DFT results

K2Sn2S5 [C2/c], arsenic substituting for sulfur (As(S)) (site 1 of 3), sublattice concentration 1/20
functional: PBEsol
computed width of the largest electronic gap close to E_F: 0.924 eV
computed energy separation between the highest filled and lowest empty states: 0.427 eV
expt.: undoped K2Sn2S5 (monoclinic, C2/c): band gap 2.36 eV

Cd3Zn5S2Te6 [Cm], neutral oxygen at an interstitial site (O(i)), cell size N_atoms = 32
functional: GW (G0W0 from r2SCAN)
computed width of the largest electronic gap close to E_F: 1.536 eV
computed energy separation between the highest filled and lowest empty states: 1.536 eV